According to r2SCAN+rVV10, Ag1 As2 In1 Se6 in P-31c has a centroid of the occupied As 4s PDOS (E$_{VBM}$ = 0) of -12.59 eV, a n(As 4p) per atom summed over filled states of 3.0, a n(Se 4p) per atom summed over filled states of 4.4 and a centroid of the occupied Se 4p PDOS (E$_{VBM}$ = 0) of -2.68 eV.
At the r2SCAN+rVV10 shifted to the HSE06 gap level, Ba4 Bi2 S1 in C2/m shows a refractive index along the b axis at 589 nm of 3.00, a n(589 nm) at 51° from c of 3.43 and a refractive index n at 26° from [100] (λ = 589 nm) of 3.54.
At the r2SCAN level, F5 Ra1 Sc1 in Cmcm shows a m$_{e}$* along c of 2.6 m0 and an electron m* (∥ a) of 26 m0.
According to r2SCAN+rVV10, Bi2 Pt2 Sn1 in P2$_{1}$/m has a L* of 82, an a* of -1, a b* of 7 and a CIE 1976 a,b chroma of 7.
At the r2SCAN+rVV10 level, Ba6 F1 Ga2 N1 in Fm-3m shows an ε$_{2}$ at 3 eV excluding the intraband (Drude) term of 7.0 and an ε$_{2}$ at 5 eV excluding the intraband (Drude) term of 3.9.
At the r2SCAN+U+rVV10 shifted to the HSE06 gap level, CH$_{2}$CoO$_{3}$ in R-3 shows a refractive index n (λ → ∞) of 1.62, a high-frequency relative permittivity of 2.63, a n at 589 nm of 1.64, a long-wavelength refractive-index anisotropy of 0.052, a double refraction for 589 nm light of 0.056 and an Abbe number V$_{d}$ of 42.
At the r2SCAN level, B1 Bi2 Sc4 in I4/mmm shows a mean net atomic charge of Sc from Bader analysis of 1.49 e, a mean net atomic charge of B from Bader analysis of -2.40 e and a mean net atomic charge of Bi from Bader analysis of -1.77 e.
At the r2SCAN level, Au1 Pd1 Pt3 in C2/m shows a real part ε$_{1}$ of the complex permittivity for 633 nm light of -22 and an ε$_{2}$ at 633 nm of 16.
At the r2SCAN+U level, Fe2 O5 Zr1 in Cmcm shows a modulus of rigidity (G) of 64.8 GPa, a Young's modulus of elasticity of 172 GPa, a negative ratio of transverse to axial strain of 0.33, a crystallographic density D$_{x}$ of 4.73 g/cm³, a bulk modulus B of 168 GPa and a Ranganathan–Ostoja-Starzewski anisotropy index of 0.53.
At the r2SCAN level, Mo1 P1 Ru1 in P-62m shows a formation enthalpy of -0.52 eV per atom.
According to r2SCAN, FeCoPd4 in P4/mmm has a ρ × λ (worst axis) of 15.4 ×10⁻¹⁶ Ω m² and a transport spin polarisation of 36 %.
According to r2SCAN+U, Cl5 Np2 O2 in C2/m has a V$_{zz}$(O) of 2.84 ×10²¹ V/m², an O-site field-gradient asymmetry parameter of 0.26, an absolute value of the nuclear quadrupole coupling constant of oxygen of 1.76 MHz and a highest pure quadrupole resonance frequency of oxygen of 0.521 MHz.